Q: What does HSE06-D3(BJ)//r2SCAN+rVV10 give for the reaction O-H* + benzaldehyde → O-(benzaldehyde·H)* on a-SiO₂ slab with 4.1 surface OH per nm² (1.45 nm² cell) (remark: r2SCAN+rVV10 missed its lab check on barriers; one patch of a glass that a learned potential made; the slab has a lower form)?
A: The barrier height measured from the adsorbed state is 1.52 eV and the ΔETS (vs. separated reactants) is 0.10 eV.

Task: estimate the r2SCAN+rVV10 result for t-phase HfO₂ (space group P42/nmc) with 6.25 cation% Al and 6.25 cation% V (stress-free, one quasi-random Hf28Al2V2O64 cell) (remark: not checked against measurements; the tetragonal cell is distorted, and is tetragonal only on average).
Answer: calculated VBM–CBM gap (counting any defect levels) 2.76 eV

Q: What does PBE0-D3(BJ) give for gaseous Ti(tBu)(NMe2)3?
A: The μ is 1.60 D, the orbital energy of the HOMO is -5.75 eV, the calculated HOMO/LUMO gap, ΔEH-L is 5.29 eV, the zero-point vibrational correction is 958.3 kJ mol⁻¹, the entropy at 298 K and standard pressure is 622 J/(mol K) and the harmonic vibrational frequency of the most intense IR band is 2971 1/cm.

Task: estimate the LDA result for an antiparallel bilayer of ZrSe2 sliding from AbC AcB to AbC BaC stacking (under a vertical pressure of 1 GPa, sites lettered from the bottom, anions in capitals) (remark: the same calculation in r2SCAN+rVV10 missed its lab check; rough, as the gap is nearly or fully closed).
Answer: Frenkel–Kontorova soliton width for a shear wall 3.69 nm

Task: estimate the r²SCAN result for the point defect Asᵢ in zinc-blende gallium arsenide (space group F4̄3m) (charge -1) (remark: such values missed their lab check; one k-point can split like atoms by about 0.3 eV).
Answer: initial-state EB(defective) − EB(pristine) for As 3d, averaged over 2 atoms 1.2 Å from the defect center -1.12 eV, initial-state EB(defective) − EB(pristine) for As 3d, averaged over 2 atoms 3.7 Å from the defect center -0.22 eV, initial-state EB(defective) − EB(pristine) for As 3d, averaged over 2 atoms 4.0 Å from the defect center -0.39 eV and initial-state EB(defective) − EB(pristine) for As 3d, averaged over 2 atoms 4.2 Å from the defect center -0.34 eV

Q: What does r2SCAN + transition-state theory with r2SCAN vibrations give for the Al adatom on Al-terminated D513 Ni2Al3(0001) (ideal cut, lowest-energy termination) (remark: this method missed its lab check on pure metals' adatoms; uses lower magnetic states in which it wasn't relaxed; this ideal face wouldn't be stable in equilibrium)?
A: The common logarithm of the diffusion coefficient of the individual defect in cm²/s at 300 °C is -8.0.

Q: What does PBEsol give for the point defect Mo_Ga in zinc-blende gallium phosphide (charge +1, 2 unpaired electrons) (remark: from a small supercell, whose images affect the defect strongly)?
A: The onsite force constant Φii of the molybdenum atom along any direction is 17.1 eV/Å².

Task: estimate the r2SCAN+rVV10 result for the reaction Si-CH3 + H2O → Si-OH + CH4 of one molecule with one Si-CH3 bond in organosilicate glass (SiCOH) with two methyl groups to three Si (modelled as Si27C18O45H54) (at one 1.84 Å bond picked as typical, with the attacked Si bonded to 3 O and 1 C, and the leaving C to 3 H and 1 Si at angles of 109°, 110° and 113° to the bond, at the transition state) (remark: the glass is a bond-switching model).
Answer: net atomic charge on the attacked Si (Bader) 3.19 e, Bader charge q(C) of the leaving atom -0.64 e, q_Bader(O of the molecule) -1.39 e and Bader charge on the transferred H atom 0.55 e